Formula  Space group  System  Method  Remark  Result  measured
Ca4MgCdP2As2  Cm  -  GLLB-SC  -  hole mass (harmonic mean over directions) 0.421 m_e  -
AgGaP2Se6  P-31c  sheet, 2 layers  HSE12  -  calculated smallest direct gap 2.098 eV  bulk AgGaP2Se6 (α, orthorhombic, Pbca): band gap 2.6 eV
LiZrPtGa  F-43m  (110) surface, 4.4 Å film  HSE  doubtful: it includes the strain energy of another functional's geometry  surface energy 1.68 J/m²  -
super-Cmcm InSb  -  selenium substitutional on antimony (6-fold site), 1 in every 12 substituted  r²SCAN  doubtful: this method may have relaxed the cell to another structure than the given one  density of states within about 0.4 eV of the Fermi level 0.384 states/eV per atom  -
CrCu2Se4  -  nanosheet  DFT-LDA  -  electron affinity 5.04 eV  -
FePt2Zr5  #55  -  HSE  -  calculated band gap 0.00 eV  -
FePt2W  #123  molybdenum substitutional on tungsten, 1 in every 8 substituted  GGA-PBEsol  -  density of states within about 0.4 eV of the Fermi level 0.695 states/eV per atom; spin polarisation near the Fermi level -29.04 %; net spin moment of the cell 26.46 μB; largest spin moment on one atom 2.962 μB  -
Ir2Ni  #71  -  HSE  -  calculated band gap 0.00 eV  -